crystal & system & functional & remark & result \\
\hline
OH-terminated amorphous HfO$_{2}$ (6.7 OH nm⁻²) & reaction Hf(NEtMe)4 → HfC12H32N4(H)* (in which the surface's O-H bond parts, with what it took from the surface in brackets; Hf(NEtMe)4 = tetrakis(ethylmethylamido)hafnium) at a full inhibitor layer of butanethiol (bound by BuSH + OH* → C4H9S* + H2O; 3.3 per nm²), 10 Pa gas pressure, 1.19 nm² cell & transition-state theory on optB88-vdW//r²SCAN+rVV10 & not checked against measurements; from a constrained structure, not a true saddle; one patch of a glass that a learned potential made; the product can fall back, so it assumes a further step that takes 1 s; the top may be a constrained point on the way into the layer; with estimated vibrations & log10 of the site-normalized net reaction rate in s⁻¹ at 150 °C, with competing channels neglected -1.2; log10 of the site-normalized net reaction rate in s⁻¹ at 250 °C, with competing channels neglected -4.1; log10 of the site-normalized net reaction rate in s⁻¹ at 350 °C, with competing channels neglected -6.7 \\
amorphous SiO2 with 4.1 OH per nm² & reaction O-H* + MoO2Cl2 → O-MoO2Cl* + HCl at a full inhibitor layer of (diethylamino)trimethylsilane (bound by SiMe3(NEt2) + H* → SiC3H9* + C4H11N; 2.8 per nm²), less one molecule per cell,, 1.45 nm² cell, gas at 10 Pa & transition-state theory on HSE06-D3(BJ)//r²SCAN+rVV10 & not checked against measurements; one patch of a glass that a learned potential made; the slab has a lower form; with estimated vibrations & log10 of the site-normalized net reaction rate in s⁻¹ at 250 °C, with competing channels neglected -1.9; log10 of the site-normalized net reaction rate in s⁻¹ at 400 °C, with competing channels neglected -1.5; log10 of the site-normalized net reaction rate in s⁻¹ at 550 °C, with competing channels neglected -1.3 \\
dimerized Ge(100)-(2×1) surface saturated with one H atom per dimer atom & reaction GeH4 → GeH3* + H*, 10 Pa gas pressure, 1.28 nm² cell & transition-state theory on r²SCAN+rVV10 & this method missed its lab check on sticking probabilities; with estimated vibrations & log10 of the site-normalized net reaction rate in s⁻¹ at 150 °C, with competing channels neglected -18.3; log10 of the site-normalized net reaction rate in s⁻¹ at 250 °C, with competing channels neglected -14.3; log10 of the site-normalized net reaction rate in s⁻¹ at 350 °C, with competing channels neglected -11.5; log10 of the site-normalized net reaction rate in s⁻¹ at 450 °C, with competing channels neglected -9.6 \\
amorphous Si$_{3}$N$_{4}$ film surface with NH$_{2}$ and NH site densities of 4.3 and 4.3 nm⁻², respectively & reaction [C2H3O2]* + HfCp2Cl2 → Cl* + [C2H3O2]Hf(C5H5)2Cl (HfCp2Cl2 = dichlorobis(cyclopentadienyl)hafnium) at a full inhibitor layer of acetic acid (bound by AcOH + NH2* → C2H3O2* + NH3; 4.3 per nm²), less one molecule per cell,, 10 Pa gas pressure, 1.16 nm² cell & transition-state theory on ωB97M-V//r²SCAN+rVV10 & not checked against measurements; its edge-sharing tetrahedra may be unusually reactive; one patch of a glass that a learned potential made; the slab has a lower form; with estimated vibrations & log10 of the site-normalized net reaction rate in s⁻¹ at 150 °C, with competing channels neglected -20.3; log10 of the site-normalized net reaction rate in s⁻¹ at 250 °C, with competing channels neglected -16.8; log10 of the site-normalized net reaction rate in s⁻¹ at 350 °C, with competing channels neglected -14.5 \\
clean (110) facet of W & reaction Mo(NMe2)4 → C8H23MoN4* + H* (by C-H scission; Mo(NMe2)4 = tetrakis(dimethylamido)molybdenum) at a full inhibitor layer of acetylacetone (enol) (bound by Hacac → C5H7O2* + ½ H2; 2.7 per nm²), 10 Pa gas pressure, 1.48 nm² cell & transition-state theory on optB88-vdW//r²SCAN+rVV10 & not checked against measurements; a product has no bond to the surface, and might desorb; assumes that the H is carried off; with estimated vibrations & log10 of the site-normalized net reaction rate in s⁻¹ at 150 °C, with competing channels neglected -17.1; log10 of the site-normalized net reaction rate in s⁻¹ at 250 °C, with competing channels neglected -15.1; log10 of the site-normalized net reaction rate in s⁻¹ at 350 °C, with competing channels neglected -13.6 \\
clean (0001) facet of Ru & reaction [C2H3O2]* + AlMe3 → Me* + [C2H3O2]AlMe2* (AlMe3 = trimethylaluminium) at a full inhibitor layer of acetic acid (bound by AcOH → C2H3O2* + ½ H2; 7.6 per nm²), less one molecule per cell,, 10 Pa gas pressure, 1.57 nm² cell & transition-state theory on rev-vdW-DF2//r²SCAN+rVV10 & not checked against measurements; a higher saddle may lie on the way; an unconfirmed saddle; with estimated vibrations & log10 of the site-normalized net reaction rate in s⁻¹ at 150 °C, with competing channels neglected -4.2; log10 of the site-normalized net reaction rate in s⁻¹ at 250 °C, with competing channels neglected -3.6; log10 of the site-normalized net reaction rate in s⁻¹ at 350 °C, with competing channels neglected -3.2 \\
hydroxylated monoclinic ZrO2(-111), with 4.5 bridging OH per nm² & reaction HfCp2Cl2 → Hf(C5H5)2Cl* + Cl* (HfCp2Cl2 = dichlorobis(cyclopentadienyl)hafnium), 1.33 nm² cell, gas at 10 Pa & transition-state theory on HSE06-D3(BJ)//r²SCAN+rVV10 & r2SCAN+rVV10 missed its lab check on sticking probabilities; includes a rearrangement of the surface; the product can fall back, so it assumes a further step that takes 1 s & log10 of the site-normalized net reaction rate in s⁻¹ at 150 °C, with competing channels neglected 3.2; log10 of the site-normalized net reaction rate in s⁻¹ at 250 °C, with competing channels neglected 2.5; log10 of the site-normalized net reaction rate in s⁻¹ at 350 °C, with competing channels neglected 2.0; log10 of the site-normalized net reaction rate in s⁻¹ at 450 °C, with competing channels neglected 0.7 \\
clean (111) facet of Cu & reaction Ru(chd)(CO)3 → RuC8H7O2* + H* + CO* (in which further bonds part too; Ru(chd)(CO)3 = tricarbonyl(1,3-cyclohexadiene)ruthenium), 10 Pa gas pressure, 0.88 nm² cell & transition-state theory on rev-vdW-DF2//r²SCAN+rVV10 & this method missed its lab check on sticking probabilities; a lower, reacted state exists; assumes that the H is carried off; other bonds change too; with estimated vibrations & log10 of the site-normalized net reaction rate in s⁻¹ at 150 °C, with competing channels neglected -7.0; log10 of the site-normalized net reaction rate in s⁻¹ at 250 °C, with competing channels neglected -5.7; log10 of the site-normalized net reaction rate in s⁻¹ at 350 °C, with competing channels neglected -4.8; log10 of the site-normalized net reaction rate in s⁻¹ at 450 °C, with competing channels neglected -4.1 \\
bare TiN(100) & reaction WF6 → WF5* + F* at a full inhibitor layer of bis(dimethylamino)dimethylsilane (bound by SiMe2(NMe2)2 → SiC4H12N* + C2H6N*; 1.1 per nm²), less one molecule per cell,, 1.78 nm² cell, gas at 10 Pa & transition-state theory on rev-vdW-DF2//r²SCAN+rVV10 & not checked against measurements; its electronic state is in doubt; with estimated vibrations & log10 of the site-normalized net reaction rate in s⁻¹ at 250 °C, with competing channels neglected 4.1; log10 of the site-normalized net reaction rate in s⁻¹ at 400 °C, with competing channels neglected 4.1; log10 of the site-normalized net reaction rate in s⁻¹ at 550 °C, with competing channels neglected 4.0 \\
Si$_{0.5}$Ge$_{0.5}$(100)-(2×1):H (1 H per dimer atom) & reaction Ge-H* + Si2H6 → Ge-SiH3* + SiH4, 10 Pa gas pressure, 1.22 nm² cell & transition-state theory on r²SCAN+rVV10 & this method missed its lab check on sticking probabilities; one random arrangement of the alloy; with estimated vibrations & log10 of the site-normalized net reaction rate in s⁻¹ at 150 °C, with competing channels neglected -20.0; log10 of the site-normalized net reaction rate in s⁻¹ at 250 °C, with competing channels neglected -16.0; log10 of the site-normalized net reaction rate in s⁻¹ at 350 °C, with competing channels neglected -13.2; log10 of the site-normalized net reaction rate in s⁻¹ at 450 °C, with competing channels neglected -11.2 \\
OH-terminated amorphous Al$_{2}$O$_{3}$ (7.2 OH nm⁻²) & reaction Si2H6 → SiH2(SiH3)* + H*, 10 Pa gas pressure, 1.11 nm² cell & transition-state theory on ωB97M-V//r²SCAN+rVV10 & r2SCAN+rVV10 missed its lab check on sticking probabilities; a lower path may exist; a product has no bond to the surface, and might desorb; includes a surface proton's move; one patch of a glass that a learned potential made; the product can fall back, so it assumes a further step that takes 1 s; the saddle may be that of another motion; the slab has a lower form; with estimated vibrations & log10 of the site-normalized net reaction rate in s⁻¹ at 150 °C, with competing channels neglected -10.2; log10 of the site-normalized net reaction rate in s⁻¹ at 250 °C, with competing channels neglected -10.2; log10 of the site-normalized net reaction rate in s⁻¹ at 350 °C, with competing channels neglected -10.7; log10 of the site-normalized net reaction rate in s⁻¹ at 450 °C, with competing channels neglected -11.1 \\
clean TiSi$_{2}$(001) with the C54 structure & reaction HfCl4 → HfCl3* + Cl* at a full inhibitor layer of aniline (bound by aniline → C6H6N* + H*; 4.5 per nm²), 10 Pa gas pressure, 1.57 nm² cell & transition-state theory on rev-vdW-DF2//r²SCAN+rVV10 & not checked against measurements; from a constrained structure, not a true saddle; the inhibitors move aside, over an unknown barrier; the product can fall back, so it assumes a further step that takes 1 s; the slab has a lower form; the top may be a constrained point on the way into the layer; with estimated vibrations & log10 of the site-normalized net reaction rate in s⁻¹ at 150 °C, with competing channels neglected -32.9; log10 of the site-normalized net reaction rate in s⁻¹ at 250 °C, with competing channels neglected -29.3; log10 of the site-normalized net reaction rate in s⁻¹ at 350 °C, with competing channels neglected -26.8 \\
clean (110) facet of Mo & reaction iPrOH → C3H7O* + H* (by C-H scission; iPrOH = isopropanol), 10 Pa gas pressure, 1.12 nm² cell & transition-state theory on r²SCAN+rVV10 & this method missed its lab check on sticking probabilities; assumes that the H is carried off; with estimated vibrations & log10 of the site-normalized net reaction rate in s⁻¹ at 150 °C, with competing channels neglected 4.5; log10 of the site-normalized net reaction rate in s⁻¹ at 250 °C, with competing channels neglected 4.5; log10 of the site-normalized net reaction rate in s⁻¹ at 350 °C, with competing channels neglected 4.4; log10 of the site-normalized net reaction rate in s⁻¹ at 450 °C, with competing channels neglected 4.2 \\
amorphous TiO2 with 4.1 OH per nm² & reaction OH* + EtOH → OEt* + H2O (EtOH = ethanol), 1.46 nm² cell, gas at 10 Pa & transition-state theory on optB88-vdW//r²SCAN+rVV10 & r2SCAN+rVV10 missed its lab check on sticking probabilities; a lower path may exist; one patch of a glass that a learned potential made; the saddle may be that of another motion & log10 of the site-normalized net reaction rate in s⁻¹ at 150 °C, with competing channels neglected 3.8; log10 of the site-normalized net reaction rate in s⁻¹ at 250 °C, with competing channels neglected 3.9; log10 of the site-normalized net reaction rate in s⁻¹ at 350 °C, with competing channels neglected 3.8; log10 of the site-normalized net reaction rate in s⁻¹ at 450 °C, with competing channels neglected 3.7 \\
amorphous Ta2O5 with 4.7 OH per nm² & reaction O-H* + MoO2Cl2 → O-MoO2Cl* + HCl at a full inhibitor layer of butanethiol (bound by BuSH + OH* → C4H9S* + H2O; 3.1 per nm²), 1.27 nm² cell, gas at 10 Pa & transition-state theory on rev-vdW-DF2//r²SCAN+rVV10 & not checked against measurements; one patch of a glass that a learned potential made; the slab has a lower form; with estimated vibrations & log10 of the site-normalized net reaction rate in s⁻¹ at 250 °C, with competing channels neglected -3.3; log10 of the site-normalized net reaction rate in s⁻¹ at 400 °C, with competing channels neglected -3.0; log10 of the site-normalized net reaction rate in s⁻¹ at 550 °C, with competing channels neglected -2.7 \\